First-principles data

W2TiC3 (Cm)
functional: GGA-PBEsol
density of states within about 0.2 eV of the Fermi energy: 0.575 states/eV per atom
isotropically averaged Drude plasma energy: 2.950 eV
direction-averaged ρλ: 16.35 10⁻¹⁶ Ω m²

CsRbTeF6 (P3), -0.5% biaxial strain in the (0001) plane
functional: r²SCAN
average volume per atom: 18.7 Å³/atom

Ta3NbV2C6 (P3m1)
functional: HSE
average volume per atom: 10.3 Å³/atom

ZrTiVS6 (P3m1)
functional: rVV10
softest optical mode frequency at q = 0 (negative if unstable): -141.3 cm⁻¹

ordered Mg0.5Zn0.5O (Cm)
functional: DD-r2SCANH
calculated electronic band gap: 5.07 eV
experiment: Mg0.5Zn0.5O (alloy): band gap 4.5 eV (film, metastable solid solution)

YC (R-3m), on the lattice of YB
functional: HSE03
remark: without LO-TO splitting
maximum zone-center phonon frequency (no LO-TO splitting): 509 cm⁻¹

Y3Sc3PtSi2 (P-62m)
functional: PET-MAD-S 1.6 (machine-learned potential)
elastic stiffness coefficient c44: 52.79 GPa
Poisson's ratio (Voigt–Reuss–Hill average): 0.293
longitudinal wave velocity of the polycrystalline aggregate: 4.911 km/s
transverse sound velocity vt of the polycrystalline aggregate: 2.656 km/s
θD^el: 311.8 K

Sr2Y2AgAuSe6 (Amm2)
functional: PET-OMAD-S (machine-learned potential)
transverse sound velocity vt of the polycrystalline aggregate: 1.575 km/s
θD^el: 181.5 K

HfNi5 (Cmmm), -1.5% biaxial strain in the (100) plane
functional: HISS
average volume per atom: 11.6 Å³/atom

RbBe2F5 (C2), +4.5% shear strain between [010] and [100]
functional: PET-MAD-S 1.6+D3(BJ) (machine-learned potential)
E(ε) − E(0): 1.698 meV per atom
stress in shear: 0.930 GPa

TaFe3Ni2 (Fmm2)
functional: SevenNet-l3i5 (machine-learned potential)
remark: doubtful: it relaxed to a cell whose proportions differ from the given one's by over 8%
average volume per atom: 12.9 Å³/atom

SrNiAuZn2 (Cmcm)
functional: GGA-PBEsol
bulk modulus B: 80 GPa

TaMo5 (P2/m), +1% uniaxial strain along [100]
functional: HSE
density of states within about 0.2 eV of the Fermi energy: 0.395 states/eV per atom
E(ε) − E(0): 1.380 meV per atom
σ_uniaxial (tensile > 0): 3.127 GPa

Ir3Co (Pm-3m)
functional: PBEsol+DMFT
largest lasting magnetic moment of any d shell in the paramagnetic regime: 0.405 Bohr magnetons
highest instantaneous on-site magnetic moment of the d electrons: 1.533 Bohr magnetons
quasiparticle mass renormalisation: 1.212

SnHfSi2O8 (P2/m)
functional: GGA-PBEsol
transverse sound velocity vt of the polycrystalline aggregate: 4.482 km/s
θD^el: 689.0 K

Sn2PbSiO8 (C2/m)
functional: GGA-PBEsol
softest optical mode frequency at q = 0 (negative if unstable): 87.39 cm⁻¹